Calculated properties

PBE run on scandium tantalate [No. 36] (remark: doubtful) finished: hole effective mass (harmonic mean over directions) = 1.482 m_0
PBEsol run on Ge3Si3N8 [No. 44] finished: hole effective mass (harmonic mean over directions) = 0.748 m_0
PBE+D3(BJ) run on MoSSe [No. 186] finished: hole effective mass (harmonic mean over directions) = 0.792 m_0
r2SCAN run on In3GaAl2P6 [No. 1] finished: hole effective mass (harmonic mean over directions) = 0.265 m_0, formation energy referenced to the Imm2 phases of Ga2AlP3 and In2AlP3 = 7.258 meV atom⁻¹
PBEsol run on titanium trisulfide, isolated sheet (remark: doubtful: the gap is so narrow that the bands may be inverted) finished: hole effective mass (harmonic mean over directions) = 0.525 m_0
revPBE+D3 run on MgZnSe2 [P3m1] finished: hole effective mass (harmonic mean over directions) = 0.366 m_0
PBE+D3(BJ) run on ZrMoTeO8 [No. 156] (remark: doubtful) finished: hole effective mass (harmonic mean over directions) = 4.647 m_0
r2SCAN+D3(BJ) run on 2H-SnS2 [P-3m1] finished: hole effective mass (harmonic mean over directions) = 0.731 m_0
LDA+U run on MgZnF4 [No. 65] finished: hole effective mass (harmonic mean over directions) = 3.140 m_0
PBE run on SrPbF4 [No. 166] finished: hole effective mass (harmonic mean over directions) = 4.793 m_0
PBE run on Mg2TiSnO6 [R3] finished: hole effective mass (harmonic mean over directions) = 1.596 m_0
LDA run on SnPbGe6S3Se5, sheet finished: hole effective mass (harmonic mean over directions) = 0.277 m_0, ΔE_mix vs. isostructural 2D Sn2Ge6S3Se5 and 2D Pb2Ge6S3Se5 = -0.125 meV atom⁻¹